DFT results

compound; system; functional; remark; result
an isolated pair of neutral Cr and Se atoms; lowest electronic state found, relative to the separate atoms; scalar-relativistic MP2; "not checked against measurements; less sure, as one determinant describes the pair poorly"; interaction energy (2 Å apart) -1.793 eV
isolated neutral S–Bi diatomic system; pair energy minus the sum of the isolated-atom energies, lowest state found; scalar-relativistic PBE0; not checked against measurements; "interaction energy (0.3 Å apart) 7807.7 eV; interaction energy (0.35 Å apart) 5282.6 eV; interaction energy (0.4 Å apart) 3684.9 eV; interaction energy (0.45 Å apart) 2631.4 eV; interaction energy (0.5 Å apart) 1925.2 eV; interaction energy (0.6 Å apart) 1103.3 eV"
isolated neutral Fe–Hf diatomic system; pair energy minus the sum of the isolated-atom energies, lowest state found; scalar-relativistic ωB97M-V; "not checked against measurements; lacks spin-orbit coupling, which matters here"; "interaction energy (1 Å apart) 119.1 eV; interaction energy (1.1 Å apart) 69.00 eV; interaction energy (1.2 Å apart) 39.31 eV; interaction energy (1.3 Å apart) 21.62 eV; interaction energy (1.4 Å apart) 11.26 eV; interaction energy (1.5 Å apart) 5.425 eV"
isolated neutral Al–Ba diatomic system; pair energy minus the sum of the isolated-atom energies, lowest state found; scalar-relativistic r2SCAN; not checked against measurements; "interaction energy (1.2 Å apart) 71.21 eV; interaction energy (1.3 Å apart) 50.68 eV; interaction energy (1.4 Å apart) 35.53 eV; interaction energy (1.5 Å apart) 24.71 eV; interaction energy (1.6 Å apart) 17.10 eV; interaction energy (1.8 Å apart) 8.031 eV"
isolated neutral Ca–V diatomic system; pair energy minus the sum of the isolated-atom energies, lowest state found; scalar-relativistic LDA; not checked against measurements; "interaction energy (0.5 Å apart) 909.9 eV; interaction energy (0.6 Å apart) 531.0 eV; interaction energy (0.7 Å apart) 301.5 eV; interaction energy (0.8 Å apart) 174.6 eV; interaction energy (0.9 Å apart) 109.2 eV; interaction energy (1 Å apart) 70.64 eV"
an isolated pair of neutral Zn and As atoms; lowest electronic state found, relative to the separate atoms; scalar-relativistic MP2; not checked against measurements; "interaction energy (1.1 Å apart) 63.18 eV; interaction energy (1.2 Å apart) 39.84 eV; interaction energy (1.3 Å apart) 25.41 eV; interaction energy (1.4 Å apart) 16.21 eV; interaction energy (1.5 Å apart) 10.26 eV; interaction energy (1.6 Å apart) 6.385 eV"
an isolated pair of neutral Kr and Bi atoms; lowest electronic state found, relative to the separate atoms; scalar-relativistic CCSD(T); "not checked against measurements; lacks spin-orbit coupling, which matters here"; "interaction energy (1.8 Å apart) 15.48 eV; interaction energy (2 Å apart) 8.099 eV; interaction energy (2.2 Å apart) 4.489 eV; interaction energy (2.4 Å apart) 2.754 eV; interaction energy (2.6 Å apart) 1.942 eV; interaction energy (2.8 Å apart) 1.100 eV"
an isolated pair of neutral B and V atoms; lowest electronic state found, relative to the separate atoms; scalar-relativistic Hartree-Fock; not checked against measurements; "interaction energy (1.4 Å apart) 4.500 eV; interaction energy (1.5 Å apart) 3.117 eV; interaction energy (1.6 Å apart) 1.916 eV"
isolated neutral Cr–Co diatomic system; pair energy minus the sum of the isolated-atom energies, lowest state found; scalar-relativistic MP2; "not checked against measurements; less sure, as one determinant describes the pair poorly"; "interaction energy (1.8 Å apart) -0.136 eV; interaction energy (2 Å apart) -0.156 eV"
isolated neutral Sn–Pt diatomic system; pair energy minus the sum of the isolated-atom energies, lowest state found; scalar-relativistic r2SCAN; not checked against measurements; "interaction energy (0.9 Å apart) 492.5 eV; interaction energy (1 Å apart) 311.8 eV"
isolated neutral Li–Sb diatomic system; pair energy minus the sum of the isolated-atom energies, lowest state found; scalar-relativistic LDA; not checked against measurements; "interaction energy (0.35 Å apart) 890.4 eV; interaction energy (0.4 Å apart) 634.1 eV; interaction energy (0.45 Å apart) 467.4 eV; interaction energy (0.5 Å apart) 354.5 eV; interaction energy (0.6 Å apart) 213.9 eV; interaction energy (0.7 Å apart) 131.2 eV"
isolated neutral Ru–Pb diatomic system; pair energy minus the sum of the isolated-atom energies, lowest state found; scalar-relativistic CCSD(T); "not checked against measurements; lacks spin-orbit coupling, which matters here; less sure, as one determinant describes the pair poorly"; "interaction energy (1.5 Å apart) 35.09 eV; interaction energy (2.2 Å apart) -1.356 eV"